SrZrO3 (Pm-3m), at a pressure of 20 GPa / PBEsol (remark: doubtful) / direction-averaged hole mass mh (harmonic mean): 1.140 m_e
Eu2SmCo3In (Cmcm) / PBE+U / atomic volume: 22.9 Å3/atom